DFT results

Task: estimate the DFT (r2SCAN) result for Y2Sc3InAl2N8 (space group Pm, No. 6) (remark: doubtful: it includes the strain energy of another functional's geometry).
Answer: energy of mixing from YSc2AlN4 and YIn2AlN4 in the R3m structure 11.01 meV/atom

Task: estimate the PBEsol0 result for YScInAlN4 (space group Pm, No. 6) (remark: doubtful: it includes the strain energy of another functional's geometry).
Answer: energy of mixing from YSc2AlN4 and YIn2AlN4 in the R3m structure 18.84 meV/atom